First-principles data

Ba2Au3Sn4Ge (P-4m2), neutral missing gold atom (4-fold site), 30-atom cell, from the pure elements | r²SCAN+D3(BJ)+SOC (remark: doubtful: it includes the strain energy of another functional's geometry) | defect formation enthalpy ΔHf 1.1 eV
ScIn6GaN8 (C2/m) | r²SCAN | lattice parameter a 21.27 angstrom | b-axis lattice constant 3.242 angstrom | c-axis length 5.629 angstrom
La3Ni2N3SbP (Cmcm) | r²SCAN | average nearest-neighbor distance for antimony atoms 2.084 angstrom
La2Ni2GeSi (P-6m2) | r²SCAN | atomic volume 21 A^3/atom
K2HOBr (P21/m), (100) surface, 19.0 Å film | PBEsol | IP 4.5 eV
Fe4Pt3CuNi (Cm) | PBEsol | density of states within about 0.4 eV of the Fermi energy 0.831 states/eV per atom | spin polarization around the Fermi energy -40.75 % | largest local magnetic moment (spin contribution) 2.785 μ_B | mixing energy relative to Fe4Pt3Ni2 and Fe4Pt3Cu2 in the C2/m structure -0.331 meV atom⁻¹
(11-20) TiNbAlN surface (P-6m2), 4.5 Å film | HSE06 | vacuum work function 3.6 eV
titanium(IV) sulfide, free-standing 2D crystal | HSE12 | electron affinity (EA) 5.4 eV
(001) TaRh2 surface (Cmcm), 5.8 Å film | PET-MAD-S 1.6 (machine-learned potential) | surface energy γ 2.7 J/m2
NiAu2Zn2 (C2/m) | SevenNet-l3i5 (machine-learned potential) | bulk modulus B0 105 GPa
InCdBr3 (Pnma), selenium substitutional on bromine (2-fold site), 1 in 24 | HSE06 | lattice parameter a 9.949 angstrom | b-axis lattice constant 4.141 angstrom | c-axis length 15.68 angstrom | ⟨d⟩ from the doped site to its 2 NNs 2.660 angstrom | ΔV/V (per-atom volumes) -0.002 %
Sc2Zr3C4 (C2/m) | HSE06 | density of states within about 0.2 eV of the Fermi energy 0.281 states/eV per atom